Calculated properties

We ran r²SCAN on MgZnO2 (space group P4/mmm) (1 + 1 superlattice) and found that its atomic volume is 10 Å³ per atom.